DFT results

Hg5Se2Te4Zn in P3m1, no. 156; DFT-LDA (remark: doubtful: it includes the strain energy of another functional's geometry); ΔEf: -0.16 eV atom⁻¹
FeNb2PtTa2 in Cmme, no. 67, 1 + 1 superlattice; DFT (PBEsol); electronic DOS in a window of about ±0.4 eV centered on the Fermi energy: 0.971 states/eV per atom; G_Hill: 68.14 GPa; isotropic Young's modulus in the Voigt–Reuss–Hill (VRH) scheme: 186.1 GPa; isotropic Poisson ratio (VRH): 0.365; aggregate compressional wave velocity VP: 4.864 km/s; shear sound speed (polycrystalline): 2.239 km/s
zirconium diselenide in R3m, no. 160; optB88-vdW; C33: 35.55 GPa; C44: 5.93 GPa; isotropic Poisson ratio (VRH): 0.296
CaGeMgN4Si in P1, no. 1, 2 + 2 superlattice; HSE06 hybrid DFT; V/N: 11.9 A^3/atom
Al2S2Te in I4_1md, no. 109; TASK; strong-absorption onset (α = 10 μm⁻¹): 4.269 eV; R(589 nm): 14.23 %; index of refraction at 589 nm: 2.211; k at 589 nm: 0.000; index of refraction at 193 nm: 2.934; k at 193 nm: 1.165
GeSeS in P21/c, 2 + 2 superlattice; HSE06+D3; theoretical density: 3.701 g/cm3; average nearest-neighbour interatomic distance: 2.267 angstrom; cell length a: 13.06 angstrom; unit-cell parameter b: 8.355 angstrom; unit-cell parameter c: 6.204 angstrom; conventional-cell β: 103.1 degrees [measured: GeSeS (α): density 4 g/cm³]
MgSbSr in I4/mmm, no. 139; DFT (PBEsol); V/N: 28.8 A^3/atom
AgCdNaSe2 in P3m1, no. 156; DFT (PBEsol); G_Hill: 13.03 GPa; isotropic Young's modulus in the Voigt–Reuss–Hill (VRH) scheme: 34.61 GPa; C11: 65.41 GPa; C12: 33.11 GPa; C13: 18.69 GPa; C33: 43.16 GPa
Ag2Ca in P6/mmm, no. 191; HSE06 hybrid DFT; computed bandgap energy: 0.00 eV
GeMg2O6Ti in C2/m, no. 12, 1 + 1 superlattice; SCAN (remark: doubtful: it includes the strain energy of another functional's geometry); ΔEf: -2.74 eV atom⁻¹
SeTeZn2 in I-42d, no. 122; DFT (PBEsol); computed bandgap energy: 1.19 eV [measured: ZnSe0.5Te0.5 (alloy, F-43m): band gap 2.3 eV]
Co4NbTi in Pmma, no. 51, 2 + 2 superlattice; SevenNet-0 (machine-learned potential); bulk modulus K: 187 GPa
Br2CsF4HfRb in Cm, no. 8, 1 + 1 superlattice; HSE06 hybrid DFT (remark: doubtful: it relaxed to a cell whose proportions differ from the given one's by over 8%); ΔEf: -3.03 eV atom⁻¹
Sr2SbBr in R-3m; r2SCAN meta-GGA; computed bandgap energy: 1.39 eV
CCdTi2 in R-3m, no. 166; TASK; electronic DOS in a window of about ±0.4 eV centered on the Fermi energy: 0.441 states/eV per atom
HgSe2Sn, 2D form, two layers, turned 180°, Se over Sn; HISS (remark: doubtful); EA: 4.18 eV